Simulation summary

DFT-HSE06 gives the (F_O–Hf_Zr) defect complex in monoclinic zirconium dioxide (P2_1/c) (charge 0, spin 1/2, on the O site with 3 Zr at a mean 2.09 Å, about C1 symmetry, nucleus: Zr with 6 O at 2.12 to 2.26 Å and 1 F at 2.23 Å, with the most spin) (remark: hardly checked against measurements for such a metal; much of the isotropic part may be the PAW potential's error; the isotropic part is numerically unsure by about 3 MHz; the orbital term is left out, and may be large; the isotropic part lacks core polarization) a principal ⁹¹Zr hyperfine value (smallest in size) of 54.5 MHz, a principal ⁹¹Zr hyperfine value (middle in size) of 84.4 MHz and a principal ⁹¹Zr hyperfine value (largest in size) of 102 MHz.